Calculated properties

Formula & System & Functional & Remark & Local s spin magnetization inside the PAW sphere [electrons] & p component of the local spin magnetization in the PAW sphere [electrons] \\
\hline
low-density amorphous InGaZnO4 (5.53 g/cm³) & O atom (neighbours Ga at 1.85 Å (which has 4 O), Ga at 1.86 Å (3 O), In at 2.22 Å (5 O); 3.1 Å from the defect) at an O vacancy (charge +1; the missing O was bonded to 2 In and 1 Ga; nearest metals Ga at 1.8 Å, In at 2.4 Å, In at 3.0 Å, Zn at 3.1 Å and In at 3.4 Å) & r2SCAN meta-GGA & a learned potential made the glass; it may ionize in a larger cell; this form is never the stable one in HSE06 & 0.008 & 0.029 \\